Calculated properties

Na<sub>3</sub>BiZnS<sub>4</sub> (space group #160) by r2SCAN -> E<sub>form</sub> -0.97 eV atom⁻¹
FeI3 (space group R-3) by r2SCAN+U+rVV10 -> calculated E<sub>g</sub>^dir 1.19 eV
SrCo<sub>2</sub>S<sub>2</sub> (space group #139) by r2SCAN -> volume per atom 17.0 Å³ per atom
Ag2SnSe3 (space group Cc) by r2SCAN+rVV10 -> volume per atom 25.8 Å³ per atom
K<sub>3</sub>Rh<sub>8</sub>Sb<sub>8</sub> (space group #139) by r2SCAN+rVV10 -> E<sub>form</sub> -0.47 eV atom⁻¹
sodium stannite (Na<sub>2</sub>SnO<sub>2</sub>) (space group #12) by PBE -> density 3.56 g/cm^3, E<sub>hull</sub> (compound itself excluded from the hull) 42 meV atom⁻¹, cohesion energy 3.71 eV atom⁻¹
TlCaI<sub>3</sub> (space group #74) by HSEsol -> calculated E<sub>g</sub>^dir 3.96 eV, density 5.01 g/cm^3, E<sub>hull</sub> (compound itself excluded from the hull) 43 meV atom⁻¹
lanthanum oxycarbonate (La<sub>2</sub>O<sub>2</sub>(CO<sub>3</sub>)) (space group #8) by r2SCAN+rVV10 -> E<sub>form</sub> -3.04 eV atom⁻¹
CaCuN (space group P42/mmc) by HSE06 -> calculated band-gap energy 1.38 eV
neodymium oxytelluride (Nd<sub>2</sub>O<sub>2</sub>Te) (space group #139) by PBE -> E<sub>form</sub> -2.85 eV atom⁻¹
BiAsP2Se6 (space group P1) by vdW-DF-cx -> magnetization M 0.00 μB per atom
TlCdI<sub>2</sub>Cl (space group #38) by r2SCAN -> calculated band-gap energy 2.34 eV